Calculated properties

crystal	space group	method	remark	ratio of bulk modulus to shear modulus	longitudinal sound velocity [km/s]	transverse sound velocity [km/s]	average sound speed v_avg [km/s]	θ_D [K]	minimum lattice thermal conductivity [W/m·K]
Fe3Ir8	C2/m	DFT-r2SCAN	metallic, and in good metals electrons carry most of the heat	1.85	5.27	2.95	3.28	408	1.1